First-principles data

crystal & system & method & r(Si-C), bond formed, in the product geometry [Å] & r(Cl-C), bond formed, in the product geometry [Å] \\
\hline
4H-polytype SiC(000-1) otherwise covered by H & reaction SiH3Cl(g) → SiH3* + Cl* (dissociative adsorption) at two neighbouring top atoms (bare C and bare C), 0.98 nm² cell & r2SCAN+rVV10 & 1.88 & 1.84 \\